With detailed balance with unit sticking on rev-vdW-DF2, we obtain for CH4 adsorbed on the Co/Si termination of CoSi2(110) (remark: this method missed its lab check on binding energies) a log10 of the desorption rate constant in s⁻¹ at 200 °C of 11.2, a log10 of the desorption rate constant in s⁻¹ at 300 °C of 11.3 and a log10 of the desorption rate constant in s⁻¹ at 400 °C of 11.3.